First-principles data

* Nb on AlAs(001): DFT-r2SCAN interface energy 0.63 J m-2
* film of Hf2Si on Si (111), with Ge segregated at the interface: DFT-r2SCAN interface energy 0.99 J m-2
* film of ZrGe2 on InAs (110): DFT-r2SCAN interface energy 0.18 J m-2
* film of Nb3Ga on CdZnTe2 (001): DFT-r2SCAN interface energy 0.76 J m-2
* film of WSi2 on SiGe (001): DFT-r2SCAN interface energy 1.67 J m-2
* Ta on β-Ga2O3(100): DFT-r2SCAN interface energy -1.61 J m-2
* film of TiSi on Si (001), with B segregated at the interface: DFT-r2SCAN interface energy 1.55 J m-2
* film of TiSe on AlGaN2 (10-10): DFT-r2SCAN interface energy 0.68 J m-2
* film of Ti3Ga on AlGaAs2 (001): DFT-r2SCAN interface energy 0.34 J m-2
* film of Rh2Si on InGaP2 (001): DFT-r2SCAN interface energy 0.80 J m-2
* ZrRh3 on AlN(10-10): DFT-r2SCAN interface energy 1.99 J m-2
* film of V3Si on Si (110): DFT-r2SCAN interface energy 0.81 J m-2